[DFT (r2SCAN)] Ni3RhPt2 (C2/m, No. 12): shear modulus = 112 GPa, Young's modulus = 288 GPa